Computed values

GGA-PBEsol run on Y2PtZn (Amm2, No. 38) finished: V/N = 21.9 Å^3/atom
PET-OMat-S (machine-learned potential) run on NbIrCo (P63/mmc, No. 194) finished: V/N = 14.2 Å^3/atom
HSE run on Ni2CuAl4 (I4/mmm, No. 139) finished: computed bandgap energy = 0.00 eV
GGA-PBEsol run on ZrW3B4 (Pmm2) finished: K0 = 296 GPa
r²SCAN run on TaRh (P4/nmm, No. 129) (remark: without LO-TO splitting) finished: highest phonon wavenumber at q = 0 (without LO–TO splitting) = 197 cm^-1
GGA-PBEsol run on CaAl2B2O7 (R32) finished: frequency of the lowest Γ-point optical mode (negative values denote imaginary frequencies) = 36.11 cm^-1, direction-averaged optical dielectric constant = 2.525, direction-averaged lattice contribution to the thermal conductivity at room temperature = 3.983 W/(m K), phonon thermal conductivity κph in the plane normal to c at room temperature = 4.306 W/(m K), κL,c(300 K) = 3.338 W/(m K), lattice thermal conductivity (κxx + κyy + κzz)/3 at room temperature with one isotope per element = 3.992 W/(m K)
HISS run on TlGaSSe (R3m) finished: computed min. direct gap = 1.093 eV
HSE run on BaNi2Cd (R-3m, No. 166) finished: K0 = 53 GPa
rVV10 run on As4O7 (P-1) (remark: without LO-TO splitting) finished: highest phonon wavenumber at q = 0 (without LO–TO splitting) = 732 cm^-1
r2SCAN0 run on Sb4Se4BrCl3 (P3m1, No. 156), uniaxial strain ∥ [1-100]: -3.6%, transverse dimensions constant finished: computed bandgap energy = 2.19 eV
LDA run on ZrZnSb2 (Amm2, No. 38), keeping the ZrAlSb2 lattice finished: average DOS within approximately ±0.2 eV of the Fermi level = 0.639 states/eV per atom
HISS run on ScAgCuIn (F-43m, No. 216), under biaxial strain of -2% in the (001) plane finished: computed bandgap energy = 0.00 eV
PBEsol+D3 run on PSeCl (P3m1, No. 156), keeping the AsSeCl lattice finished: frequency of the lowest Γ-point optical mode (negative values denote imaginary frequencies) = 100.8 cm^-1
LAK run on InB3N4 (P-43m, No. 215), at 6 gigapascals finished: computed min. direct gap = 4.120 eV
TASK run on Sr2SeH2 (I4/mmm, No. 139), sheared by +2.25% between the [110] and [001] axes finished: computed bandgap energy = 3.71 eV
HSE run on LiTiRhPb (F-43m), at 10 GPa finished: computed min. direct gap = 2.122 eV